Simulation summary

## dehydrated amorphous SiO$_2$ with strained, exposed Si sites and 1.4 free OH/nm², N atom (bonded to 2 H and N) of intact adsorbed N2H4, adsorbed at an areal density of 0.69/nm²
PBEsol ΔSCF on r²SCAN+rVV10 geometries results
remark: not checked against measurements; one small patch, and a learned potential made the glass; the surface is metastable, as it has a lower form
core-level N 1s binding-energy shift (relative to N bonded to 2 H and N in gaseous N2H4): 0.98 eV